When Cd0.4Zn0.6O (alloy, wurtzite, P63mc) is measured, the optical gap is 2.95 eV (direct, electrodeposited polycrystalline film, optical transmission). DFT (PBEsol) gives ordered Cd0.4Zn0.6O (#119) a computed band gap of 0.00 eV.
PET-OMAD-S (machine-learned potential) gives ordered PbGe0.5Sn0.5 (#115) (remark: without LO-TO splitting) a top optical phonon of 174 cm⁻¹.